1. PrRh2Si2 [I4/mmm]: PBEsol+DMFT largest local d moment surviving at long times in the paramagnet 0.047 Bohr magnetons, largest equal-time local magnetic moment of any d shell 1.187 Bohr magnetons, mass enhancement m*/m 1.044
2. MoCo$_{4}$Pt [F-43m, No. 216], neutral Pt vacancy defect (Vac$_{Pt}$), 24-site supercell: PBEsol+DMFT largest local d moment surviving at long times in the paramagnet 0.585 Bohr magnetons, largest equal-time local magnetic moment of any d shell 1.837 Bohr magnetons
3. Nb$_{3}$Au$_{2}$ [I4/mmm, No. 139]: PBEsol+DMFT largest local d moment surviving at long times in the paramagnet 0.092 Bohr magnetons, largest equal-time local magnetic moment of any d shell 1.756 Bohr magnetons
4. La$_{3}$Mn$_{2}$Sb$_{3}$O$_{14}$ [R-3m, No. 166], Al substitutional on Mn (Al$_{Mn}$) (8-fold site), 1 in every 4 substituted: PBEsol+DMFT largest local d moment surviving at long times in the paramagnet 4.858 Bohr magnetons, largest equal-time local magnetic moment of any d shell 4.873 Bohr magnetons
5. CoNiAs [Pnma, No. 62]: PBEsol+DMFT largest local d moment surviving at long times in the paramagnet 0.100 Bohr magnetons, largest equal-time local magnetic moment of any d shell 1.366 Bohr magnetons
6. CsAgRuBrCl$_{5}$ [P1, No. 1]: PBEsol+DMFT largest local d moment surviving at long times in the paramagnet 1.725 Bohr magnetons, largest equal-time local magnetic moment of any d shell 2.109 Bohr magnetons
7. FeCoSi [Pnma, No. 62]: PBEsol+DMFT largest local d moment surviving at long times in the paramagnet 0.759 Bohr magnetons, largest equal-time local magnetic moment of any d shell 1.845 Bohr magnetons
8. Ni$_{4}$AgS$_{8}$ [F-43m, No. 216]: PBEsol+DMFT largest local d moment surviving at long times in the paramagnet 0.109 Bohr magnetons, largest equal-time local magnetic moment of any d shell 1.123 Bohr magnetons, mass enhancement m*/m 1.151
9. SiCo$_{3}$Ge$_{2}$ [P6/mmm, No. 191]: PBEsol+DMFT largest local d moment surviving at long times in the paramagnet 0.089 Bohr magnetons, largest equal-time local magnetic moment of any d shell 1.360 Bohr magnetons, mass enhancement m*/m 1.268
10. Fe$_{3}$PtNi$_{4}$ [R-3m, No. 166], neutral Ni vacancy defect (Vac$_{Ni}$) (next to 6 Fe and 6 Ni), 32-site supercell: PBEsol+DMFT largest local d moment surviving at long times in the paramagnet 2.466 Bohr magnetons, largest equal-time local magnetic moment of any d shell 2.723 Bohr magnetons
11. ScTi4In5 [P4/mmm], (110) surface, 8.5 Å film: PBEsol+DMFT largest local d moment surviving at long times in the paramagnet 0.624 Bohr magnetons, largest equal-time local magnetic moment of any d shell 1.774 Bohr magnetons, mass enhancement m*/m 1.569
12. Hf$_{2}$VZn [P4/mmm, No. 123], neutral antisite Zn on the vanadium sublattice (Zn$_{V}$), 32-site supercell: PBEsol+DMFT largest local d moment surviving at long times in the paramagnet 1.647 Bohr magnetons, largest equal-time local magnetic moment of any d shell 2.390 Bohr magnetons